First-principles data

- Nb₃S₅ (space group P1): DFT-r2SCAN volume 18.4 Å³/atom